Simulation summary

hexagonal BaCuP (space group No. 194) by DFT (PBE) -> volume 24 Å³ per atom
cubic Tl$_{2}$CuAlF$_{6}$ (space group No. 225) by r2SCAN meta-GGA -> energy of formation -2.5 eV per atom
tetragonal LaFeCoP$_{2}$ (space group No. 119) by r2SCAN meta-GGA -> net moment 0.0 μB per atom
hBN:C,O [C_B at (0,0), (1,1) + C_N at (-1,-1), (0,0), (1,1) + O_N at (-1,0), strain (+1.7%, +1.7%)] by ΔSCF with r2SCAN (spin-purified singlet) -> zero-phonon line 2.566 eV
orthorhombic Tl$_{3}$AsTeS$_{2}$ (space group No. 19) by HSE06+D3 -> calculated band gap 1.3 eV
hexagonal terbium dialuminide (space group No. 191) by r2SCAN meta-GGA -> density 5.61 g/cm³, energy above competing phases 35 meV/atom, states at Fermi level 0.38 per eV per atom [experimental value: TbAl2 (Fd-3m): density 5.807 g/cm³ (X-ray density)]
trigonal ZnScON (space group No. 156), no spin by HSE06+D3 -> calculated band gap 3.2 eV
Heusler Ni$_{2}$ZnGe by r2SCAN meta-GGA -> net moment 0.0 μB per atom